Simulation summary

When CsKPdCl4 (space group Pmmm, #47) (under biaxial strain of -3% in the (001) plane) is calculated with r2SCAN, the maximum distance from Pd to its first-shell neighbors is 2.317 Å and the out-of-plane strain normal to (001) is 1.913 %.

When Pd3Cu5 (space group Cmmm, #65) (uniaxial strain ∥ [001]: +0.8%) is calculated with r2SCAN, the maximum distance from Pd to its first-shell neighbors is 2.777 Å and the mean lateral strain ε_lat is -0.344 %.

When Pd2B (space group Pnnm, #58) (under biaxial strain of -2.4% in the (100) plane) is calculated with r2SCAN, the maximum distance from Pd to its first-shell neighbors is 2.135 Å and the out-of-plane strain normal to (100) is 3.506 %.

When W2AuPd3 (space group Pmm2, #25) (uniaxial strain ∥ [001]: +0.8%) is calculated with r2SCAN, the maximum distance from Pd to its first-shell neighbors is 2.888 Å and the mean lateral strain ε_lat is -0.226 %.

When PdCu2 (space group C2/m, #12) (under 4 GPa pressure) is calculated with r2SCAN, the maximum distance from Pd to its first-shell neighbors is 2.742 Å and the ΔV/V is -2.203 %.

We ran r2SCAN on PdNi2AgSn2 (space group Cmmm) (+2.4% biaxial strain in the (100) plane) and found that its maximum distance from Pd to its first-shell neighbors is 2.728 Å and its out-of-plane strain normal to (100) is -2.471 %.

When PdAgO2 (space group Pmmm, #47) is calculated with r2SCAN, the maximum distance from Pd to its first-shell neighbors is 2.007 Å.

We ran r2SCAN on NbPd2 (space group Immm, #71) (under 6 GPa pressure) and found that its maximum distance from Pd to its first-shell neighbors is 2.795 Å and its ΔV/V is -2.653 %.

We ran r2SCAN on Sr3PdAs4 (space group Immm, #71) (under biaxial strain of +1.2% in the (001) plane) and found that its maximum distance from Pd to its first-shell neighbors is 2.513 Å and its out-of-plane strain normal to (001) is -0.951 %.

When PdSeO3 (space group P21/m) (-0.8% biaxial strain in the (001) plane) is calculated with r²SCAN+rVV10, the maximum distance from Pd to its first-shell neighbors is 2.020 Å.

We ran r2SCAN on SrPdPt2O6 (space group Cmmm, #65) (under biaxial strain of +3% in the (100) plane) and found that its maximum distance from Pd to its first-shell neighbors is 2.048 Å and its out-of-plane strain normal to (100) is -2.270 %.

We ran r²SCAN+D3(BJ) on PdSe2Br6 (space group P-1, #2) (under 1 GPa pressure) and found that its maximum distance from Pd to its first-shell neighbors is 2.456 Å and its ΔV/V is -6.931 %.

We ran r2SCAN on Ti3NiPd2Ge3 (space group Amm2) (+4.5% uniaxial strain along [100]) and found that its maximum distance from Pd to its first-shell neighbors is 3.088 Å and its mean lateral strain ε_lat is -1.408 %.